DFT results

| crystal | symmetry | case | theory | remark | result |
|---|---|---|---|---|---|
| AgNaO6Rb2Ti2 | C2, #5 | [001], [010] shear strain component = +6.75% | DFT (r2SCAN) | - | E(ε) − E(0) 5.538 meV atom⁻¹; shear stress 1.790 GPa |
| zinc-blende GaAs | F-43m | +2% biaxial strain in the (110) plane | DFT (PBEsol) | - | E(ε) − E(0) 7.950 meV atom⁻¹; mean biaxial stress (tension positive) 2.863 GPa |
| cubic O3SrTi | Pm-3m, #221 | uniaxially strained by +0.5% along [001] | rigid-ion Morse (force field) | - | E(ε) − E(0) 0.159 meV atom⁻¹; uniaxial stress σ (positive in tension) 0.839 GPa |
| CInTi2 MAX phase | - | under biaxial strain of +1.5% in the (11-20) plane, other dimensions fixed | PET-OMAD-S (machine-learned potential) | - | E(ε) − E(0) 6.176 meV atom⁻¹; mean biaxial stress (tension positive) 4.322 GPa |
| Co4NiSi10 | R-3m | +2.4% biaxial strain in the (10-10) plane | DFT (LDA) | doubtful | E(ε) − E(0) 13.74 meV atom⁻¹ |
| Mg3Cd3S4Se2 | Cm | +3.38% shear strain between [010] and [001] | SevenNet-l3i5+D3(BJ) (machine-learned potential) | - | E(ε) − E(0) 2.282 meV atom⁻¹; shear stress 1.105 GPa |
| MgGeN2 | P3m1 | -0.8% uniaxial strain along [0001] | PW91 | - | E(ε) − E(0) 0.608 meV atom⁻¹; uniaxial stress σ (positive in tension) -1.941 GPa |
| GaInO3 | R-3, #148 | uniaxially strained by +1.6% along [0001], zero transverse strain | SevenNet-0 (machine-learned potential) | - | E(ε) − E(0) 2.211 meV atom⁻¹; uniaxial stress σ (positive in tension) 3.801 GPa |